Calculated properties

compound; space group; theory; remark; E_mix (ref. Ta₃Mo₂Rh and Nb₃Mo₂Rh, both P4/mmm) [meV per atom]
TaNb₂Mo₂Rh; I4mm; WC; doubtful: it includes the strain energy of another functional's geometry; 0.394